cubic ZrSc<sub>3</sub>N<sub>4</sub> (#221), spin-orbit: if heavy by r2SCAN -> electrical resistivity due to phonon scattering at room temperature in the direction of highest conductivity (r²SCAN plus any spin-orbit coupling correction) 11.74 μΩ cm, maximum-to-minimum directional resistivity ratio from r2SCAN with any spin-orbit coupling correction 1.00, ρ<sub>ph</sub>(77 K) from Ziman's formula (r2SCAN, with any SOC correction) 0.45 μΩ cm, phonon-limited TCR at room temperature (r2SCAN, including any SOC correction) 0.523 % per K, τ<sub>Drude</sub> (300 K, r2SCAN, SOC-corrected where applicable) 16.9 fs, bare plasma frequency from the r2SCAN functional, after any correction for spin-orbit effects 4.96 eV
Mg2Hf3Ge3 (P63/mcm) by r2SCAN -> density 8.95 g/cm³, signed distance to the hull of all other phases (positive above) 145 meV atom⁻¹, crystal binding energy relative to isolated atoms 4.73 eV/atom, density of states at the Fermi energy 0.55 per eV per atom
Y2Bi2O7 (P21) by strained cells' levels (r2SCAN, without spin-orbit coupling) -> hole deformation potential 1.8 eV
rhombohedral SnGa<sub>2</sub>MgO<sub>6</sub> (#146) by HSE06 -> calculated bandgap 4.4 eV